Formula, Space group, System, Functional, Remark, Result
cleavage of the Si–N bond in the silicon nitride model cluster Si(OH)₃-NH₂ by aqueous HF₂⁻ in the presence of NH₄⁺, -, "microsolvated by 3 additional H2O, c(preassociated etchant) = 1 mol/L, associative path", ωB97M-V/C-PCM//B3LYP-D4, this method missed its lab check; ωB97M-V's Si-N barriers are far below those from measured etch rates, ΔG‡ at 25 °C (maximum rise in G from the reactants or any prior minimum) 23.4 kJ mol⁻¹; per-bond log10 TST rate (rate in s⁻¹) for 1 M preassociated etchant at T = 25 °C 8.7
the gas-phase dissociative electron attachment e⁻ + CrMe2 → CrMe⁻ + CH3, -, -, CCSD(T)//ωB97X-D3(BJ), not checked against measurements; spin-contaminated, thermochemical threshold at 0 K 1.52 eV
H adatom on Rh(111) already carrying 7.9 NH species/nm², -, supercell area of 1.01 nm², RPBE//rev-vdW-DF2, the same calculation in rev-vdW-DF2 missed its lab check on clean surfaces, "E_form (ref. H₂(g)) 0.18 eV; E_ads − E_ads(clean surface), positive if weaker 0.56 eV"
glassy InGaZnO₄, -, "O atom (neighbours Ga at 1.85 Å (which has 4 O), Ga at 1.89 Å (4 O), In at 2.15 Å (6 O); 2.51 Å from the defect) at an O vacancy (charge +2; the missing O was bonded to 2 Ga and 1 Zn; nearest metals Zn at 1.6 Å, Ga at 2.3 Å, Ga at 2.3 Å, Ga at 2.6 Å and Ga at 3.2 Å)", r²SCAN, such values missed their lab check; a learned potential made the glass, NQCC C_Q for ¹⁷O 4.37 MHz; EFG asymmetry parameter η 0.45
an adatom of Sb on free-standing monolayer GaS, -, -, HSE, such values missed their lab check, (+/0) thermodynamic transition level above the valence band edge 1.29 eV; (+/0) thermodynamic transition level below the conduction band edge 1.95 eV; vacuum-aligned ε(+1/0) -5.49 eV; (0/-) thermodynamic transition level above the valence band edge 3.08 eV; (0/-) thermodynamic transition level below the conduction band edge 0.16 eV; vacuum-aligned ε(0/-1) -3.70 eV
alpha-silicon nitride, P31c, "phosphorus dopant on a nitrogen site, substitutional on Wyckoff letter c (multiplicity 6), silicon coordination number 3, mean neighbour distance 1.73 Å", HSE, -, maximum stable charge state 2 e; lower end of the stable charge-state range -2 e
gas-phase dissociation Me2O → OCH3 + CH3, -, parent molecule: dimethyl ether, B2GP-PLYP-D3(BJ)//ωB97X-D3(BJ), not checked against measurements, dissociation energy at 0 K 3.44 eV
α-quartz SiO₂(0001) with a geminal silanol density of 9.7 nm⁻², -, "etch step (*O)Si(OH)3 + HF(g) → *OH + SiF(OH)3(g) (HF breaking the last Si-O back bond; once the site has reacted with 1 H2O), cell area 1.44 nm²", HSE06-D3(BJ)//r²SCAN+rVV10, r2SCAN+rVV10 missed its lab check on barriers, "ΔE‡ relative to the adsorbed reactants 1.25 eV; transition-state energy minus the sum of the isolated reactant energies 0.96 eV; activation energy of the reverse reaction starting from the adsorbed products 1.71 eV; overall reaction barrier, taken as the greatest climb from any state to a later one on the energy profile including desorption 1.25 eV"
gaseous trimethoxy(phenyl)silane (SiPh(OMe)3), -, "C atom (bonded to H and 2 C; C-C 1.39 Å; the higher in binding energy of 2 such), isolated gas-phase molecule", r²SCAN+rVV10, -, interatomic distance between bonded C and H atoms 1.08 angstrom
amorphous phase of In-Ga-Zn-O with 2:1:1 cation stoichiometry, -, H that isn't a hydroxyl's at an O vacancy holding one H (charge 0; with one electron trapped on metals), LAK on r²SCAN geometries, not checked against measurements; a learned potential made the glass; such forms are almost never the stable ones; some sites may ionize in a larger cell; some sites ionize in HSE06, mean value of the isotropic ¹H hyperfine parameter over 4 sites 79 MHz; lowest isotropic hyperfine constant of ¹H across 4 sites 9 MHz; maximum isotropic hfc constant for ¹H (4 sites) 215 MHz; 1σ(A_iso) for ¹H over 4 sites 96 MHz
gas-phase dissociative electron attachment e⁻ + MeSH → SMe⁻ + H, -, parent molecule: methanethiol, CCSD(T)//ωB97X-D3(BJ), not checked against measurements, thermochemical threshold at 0 K 1.86 eV
anatase TiO2, I41/amd, "interstitial Li, in the growth that favours it most, with chemical potentials relative to the elements of -1.76 eV for Li", r²SCAN with HSE06 band edges + a hydrogenic model with r²SCAN's band mass, a lower state may be missing; not checked against measurements, formation energy at the VBM for charge state 0 0.14 eV
interstitial H near the interface of SiO2 on Si(111), -, "0.1 Å into the amorphous SiO2 from interface 2, bonded to 2 Si at charge +1, bonded to 1 Si at charge -1, Fermi level at the VBM of Si, against H2 molecules", r²SCAN, one site in one model; not checked against measurements, E_f (q = +1) 0.74 eV; E_f (q = 0) 1.40 eV; E_f (q = -1) 2.02 eV
free pair of neutral beryllium and ruthenium atoms, -, lowest-lying electronic state obtained, scalar-relativistic r²SCAN, -, E_HOMO at R = 1.5 Å -4.88 eV; E_HOMO at R = 1.6 Å -4.65 eV; E_HOMO at R = 1.8 Å -4.34 eV
gas-phase dissociative electron attachment e⁻ + HfCpH → HfH + Cp⁻, -, -, B2GP-PLYP-D3(BJ)//ωB97X-D3(BJ), not checked against measurements; a ground state's spin is unsure; a structure keeps a stray imaginary mode, thermochemical threshold at 0 K 2.86 eV
an O vacancy near the interface of amorphous SiO2 on amorphous InGaZnO4, -, "1.6 Å into the amorphous SiO2 from interface 1, total charge 0, reaction: the O vacancy + H2 → 2 H on its cations", r²SCAN, one path at one site in one model; the bonds that change differ from those named; may include a change elsewhere in the stack; only H's modes are counted; not checked against measurements, "ΔZPE of the forward barrier for H 0.076 eV; ΔE_ZPE‡ (forward, D) 0.054 eV; zero-point energy correction to the reverse barrier for hydrogen -0.085 eV; zero-point energy correction to the reverse barrier for deuterium -0.060 eV; ZPE correction to ΔE_rxn with ordinary hydrogen (protium) 0.161 eV; ZPE correction to the reaction energy (D) 0.114 eV"
Cu(111) (clean surface), -, "reaction Ru(EtCp)2 → Ru(EtCp)* + EtCp* (Ru(EtCp)2 = bis(ethylcyclopentadienyl)ruthenium) at a full inhibitor layer of 1,3-dimethylimidazol-2-ylidene (bound by IMe → C5H7N2* + ½ H2; 3.4 per nm²), surface cell area 1.48 nm²", r²SCAN+rVV10, "not checked against measurements; a surface atom is drawn up, over an unknown barrier; from a constrained structure, not a true saddle", "transition-state level, with the zero of energy at the separated reactants 3.60 eV; transition-state energy relative to the adsorbed state 4.33 eV; inhibitor-induced shift in transition-state energy (inhibited minus uninhibited surface, each at its best site) 3.73 eV"
4H-silicon carbide, -, "magnesium dopant on a silicon site, 4H, Si(k) site, q = -2, defect concentration 1×10²⁰ cm⁻³, free-carrier scattering neglected", PBEsol (partly with r²SCAN force constants) + T-matrix and Boltzmann transport, the same calculation in r2SCAN missed its lab check on dopants that give free carriers; the defect's scattering is probably a little low, mean defect scattering rate of 2 THz phonons 0.096 ns⁻¹; mean defect scattering rate of 3 THz phonons 0.48 ns⁻¹; mean defect scattering rate of 4 THz phonons 1.6 ns⁻¹; mean defect scattering rate of 6 THz phonons 23 ns⁻¹; mean defect scattering rate of 8 THz phonons 110 ns⁻¹; mean defect scattering rate of 12 THz phonons 57 ns⁻¹
"HF on hydroxylated m-ZrO₂(-111) (2.3 terminal OH, 2.3 bridging OH, 2.3 H₂O per nm²)", -, "molecular adsorption, coverage 0.75 nm⁻²", RPBE-D3//r²SCAN+rVV10, "not checked against measurements; at best metastable, as a reacted form is lower in r2SCAN+rVV10", adsorption energy E_ads (negative = exothermic) -0.70 eV
amorphous Na2Si2O5, -, "reaction Si-O + H2O → Si-OH + H-O of one molecule with one Si-O bond, at one 1.58 Å bond picked as typical, with the attacked Si bonded to 4 O, and the leaving O to 1 Si and 3 Na at angles of 92°, 108° and 132° to the bond", PBE0-D3(BJ) on r²SCAN+rVV10 geometries, "barely checked against measurements; a learned potential made the glass; other bonds change too; probably about 0.2 eV too low, to judge by coupled cluster on molecules; the search is unsure in glasses with a metal; the attacked bond doesn't fully break", energy of the transition state with respect to the separated reactants (free molecule and glass) 1.07 eV
gas-phase reaction [Nb(OH)5]2 → 2 Nb(OH)5, -, -, a collision-limit estimate on ωB97M-V//PBE0-D3(BJ), not checked against measurements, log10 of an upper bound on the high-pressure rate constant in s⁻¹ at 200 °C 6.6; log10 of an upper bound on the high-pressure rate constant in s⁻¹ at 300 °C 9.2; log10 of an upper bound on the high-pressure rate constant in s⁻¹ at 400 °C 11.0
"Si(111), with one H on each top Si atom", -, "etch step (*Si)3SiCl + H2O(g) → (*Si)2SiCl(OH) + *SiH (H2O breaking the Si-Si back bond), 1.15 nm² cell", transition-state theory on HSE06-D3(BJ)//r²SCAN+rVV10, r2SCAN+rVV10 missed its lab check on barriers, log₁₀ of the barrier-crossing rate (s⁻¹ per free site) from the gas phase at 25 °C and 1 Torr -29.7; log₁₀ of the barrier-crossing rate (s⁻¹ per free site) from the gas phase at 250 °C and 1 Torr -16.0; log₁₀ of the barrier-crossing rate (s⁻¹ per free site) from the gas phase at 600 °C and 1 Torr -8.5; log base 10 of the per-second reaction rate constant of the adsorbed species at 25 °C -23.5
elementary step AlH₂Cl* + * → AlH₂* + Cl* on θ-CuAl₂(001) with Al termination, -, -, rev-vdW-DF2, this method puts whole depositions too far uphill, "energy change of the surface reaction, each species adsorbed on its own 0.00 eV"
SiClF₃ adsorbed on Si-terminated MnP-type RhSi(011) (axes b < a < c), -, -, optB88-vdW//rev-vdW-DF2, the same calculation in rev-vdW-DF2 missed its lab check on binding energies, harmonic Gibbs free energy of adsorption at 10 Pa and 200 °C 0.76 eV; harmonic Gibbs free energy of adsorption at 10 Pa and 300 °C 0.99 eV; harmonic Gibbs free energy of adsorption at 10 Pa and 400 °C 1.21 eV
substitutional Ge at the Si site 0.6 Å below the Co/Si-terminated CoSi(100) surface, -, -, RPBE on rescaled rev-vdW-DF2 geometries, the same calculation in rev-vdW-DF2 missed its lab check on pure metals, segregation energy relative to the equivalent site 4.4 Å below the surface (negative if this site is favored) -0.47 eV
amorphous phase of In-Ga-Zn-O with 5:1:3 cation stoichiometry, -, "Zn atom (bonded to 5 O; 3.33 Å from the defect) at interstitial H (charge -1; as H on metal; nearest metals In at 1.9 Å, In at 1.9 Å, In at 2.5 Å, In at 2.8 Å and Zn at 3.3 Å)", LAK on r²SCAN geometries, such values missed their lab check; a learned potential made the glass; usually not the lowest form at this charge, ⁶⁷Zn quadrupole coupling constant (C_Q) -23.6 MHz
titanium trialuminide, I4/mmm, "nitrogen interstitial, D0_22 structure", RPBE, not checked against measurements, "formation energy relative to the most stable N site in the extreme Al-rich limit, where a native defect has zero formation energy 0.00 eV; formation energy relative to the most stable N site in the extreme Ti-rich limit, where a native defect has zero formation energy 0.00 eV; defect formation energy relative to the lowest-energy N site, with chemical potentials halfway between their extremes 0.00 eV"
amorphous phase of In-Ga-Zn-O with 1:1:2 cation stoichiometry, -, "O atom (bonded to 1 In and 3 Zn; 3.09 Å from the defect) at an O vacancy (charge 0; the missing O was bonded to 1 In and 3 Zn; nearest metals In at 1.6 Å, Zn at 1.8 Å, Zn at 2.3 Å, Zn at 2.4 Å and Ga at 3.6 Å)", LAK on r²SCAN geometries, such values missed their lab check; a learned potential made the glass, NQCC C_Q for ¹⁷O 1.85 MHz
a-In-Zn-O (cation ratio In:Zn = 1:1), -, "In atom (with a share of the trapped electrons; neighbours O at 2.14, 2.17, 2.28, 2.28 and 2.43 Å; nearest metal Zn at 2.78 Å; 1.8 Å from the defect) at an O vacancy (charge 0; the missing O was bonded to 2 In and 1 Zn; nearest metals In at 1.7 Å, Zn at 1.7 Å, In at 1.8 Å, Zn at 3.4 Å and Zn at 3.5 Å)", r²SCAN, not checked against measurements; a learned potential made the glass; with the core hole its sign may differ, "initial-state In 1s core-level shift (CLS) from the mean In binding energy in the defect-free film 0.41 eV; In 1s binding energy shift without final-state effects, relative to the same atom in the absence of the defect 0.60 eV"
amorphous HfO₂ film on a monolayer of WSe₂, -, O atom (bonded to 1 H at 0.96 Å and 2 Hf at 2.15 to 2.18 Å; 1.5 Å into the amorphous HfO2 from the interface) in a stack, HSE06 on HSE06+D3(BJ) geometries, one small model of the interface, IAO atomic charge of oxygen in the electronic ground state -0.78 e
N adatom on the bare α-Al₂O₃(0001) surface, -, surface coverage 0.73 /nm², ωB97M-V//r²SCAN+rVV10, not checked against measurements, adsorption energy E_ads (negative = exothermic) -0.88 eV; E_ads (vs. ½ N₂) 4.13 eV
tungsten, Im-3m, substitutional nickel dopant, r²SCAN, -, Ω_rel (supercell size: 216 sites) -4.1 Å^3; distance from the point-defect atom to the closest tungsten atom 2.74 angstrom; Bader charge on the Ni point-defect atom -0.32 e